Calculated properties

crystal  space group  functional  V/N [A^3/atom]
Mo2V4O13  No. 1  r2SCAN+U  12.4